crystal, symmetry, system, functional, remark, apparent carrier density from the size of the mean Hall coefficient at 295 K [×10²² cm⁻³], Hall mobility at 295 K per nm of mean free path [cm²/(V s)]
Sn3PdBa, "I4mm, no. 107", r2SCAN-relaxed structure, r2SCAN + Boltzmann transport with a constant mean free path, "this method missed its lab check; the bands' parts of the mean Hall coefficient nearly cancel, so unequal scattering could change even its sign", 5.03, 0.626
LiPdIn2, Fm-3m, r2SCAN structure, LAK + Boltzmann transport with a constant mean free path, the same calculation in r2SCAN missed its lab check, 2.32, 2.15
NbInS2, "P-6m2, no. 187", r2SCAN-relaxed structure, r2SCAN + spin-orbit coupling + Boltzmann transport with a constant mean free path, the same calculation in r2SCAN missed its lab check, 3.69, 0.655
Ni4Sc3Ge4, "Immm, no. 71", "crystal structure from r²SCAN, cell edges a, b, c in order of increasing length", LAK + Boltzmann transport with a constant mean free path, the same calculation in r2SCAN missed its lab check, 4.17, 0.610
LiMgPdSb, F-43m, r2SCAN structure, r2SCAN + Boltzmann transport with a constant mean free path, "this method missed its lab check; the lattice has imaginary phonons at 295 K in one or more functionals; the bands' parts of the mean Hall coefficient nearly cancel, so unequal scattering could change even its sign", 0.804, 1.24
Zr3As2, Pnma, "r2SCAN structure, axes b < c < a", LAK + Boltzmann transport with a constant mean free path, the same calculation in r2SCAN missed its lab check, 2.07, 0.956
BeZrSi, "P63/mmc, no. 194", r2SCAN-relaxed structure, LAK + Boltzmann transport with a constant mean free path, the same calculation in r2SCAN missed its lab check, 0.707, 2.05
Cu8BaP4, "I4/m, no. 87", r2SCAN-relaxed structure, PBEsol + Boltzmann transport with a constant mean free path, the same calculation in r2SCAN missed its lab check; so anisotropic that a polycrystal's value can lie far from the mean, 1.94, 1.56
Ni2TiMg3, "Fd-3m, no. 227", r2SCAN-relaxed structure, r2SCAN + Boltzmann transport with a constant mean free path, this method missed its lab check, 2.24, 1.23
MoP2, "Cmc21, no. 36", "at the r2SCAN equilibrium geometry, lattice constants ordered a < c < b", HSE06 + Boltzmann transport with a constant mean free path, the same calculation in r2SCAN missed its lab check; so anisotropic that a polycrystal's value can lie far from the mean, 0.412, 2.23
Ag2K, "P63/mmc, no. 194", r2SCAN-relaxed structure, HSE06 + Boltzmann transport with a constant mean free path, the same calculation in r2SCAN missed its lab check, 2.92, 1.05
CuMg4La, "P-62m, no. 189", r2SCAN-relaxed structure, r2SCAN + spin-orbit coupling + Boltzmann transport with a constant mean free path, the same calculation in r2SCAN missed its lab check; so anisotropic that a polycrystal's value can lie far from the mean, 1.64, 1.97